crystal	space group	theory	result
Zr3ScN	Pm-3m	r2SCAN	V_zz at the Sc nucleus 0.00 ×10²¹ V/m²; V_zz at the Zr nucleus -15.1 ×10²¹ V/m²; Zr-site field-gradient asymmetry parameter 0.00; magnitude of the Zr quadrupole coupling constant 64.2 MHz; highest NQR transition frequency for Zr 19.3 MHz; V_zz at the N nucleus 0.00 ×10²¹ V/m²
InYCaCl6	P-31c	r2SCAN+rVV10	mean net atomic charge of Ca from Bader analysis 1.60 e; mean net atomic charge of Y from Bader analysis 2.18 e; mean net atomic charge of In from Bader analysis 0.85 e; mean net atomic charge of Cl from Bader analysis -0.77 e